Calculated properties

Formula; Case; Method; Remark; Result
cubic GaSb (100) with a cubic CdSe (100) overlayer, coincidence cell 2; -; r²SCAN+rVV10 with HSE06 band edges; this method missed its lab check; conduction band offset ΔE_c (positive if lower in the substrate) -0.36 eV
interfacial Zn occupying the Ga site at the Pd(001)/GaN(0001) contact; areal density 1.42 × 10¹⁴ cm⁻²; DFT-HSE06; "the reference site may not be converged; a lone dopant may differ; an idealized interface; the same calculation in r2SCAN failed its lab check on Si and Ge"; segregation energy from bulk GaN -1.19 eV
crystalline W3Os on amorphous ZrO2; -; r²SCAN with HSE06 band edges; "a learned potential made the glass; doubtful"; Φ_Bp 3.67 eV
PtSi/AlGaAs2 (110) contact; -; DFT-r2SCAN; -; interfacial energy 0.81 J/m²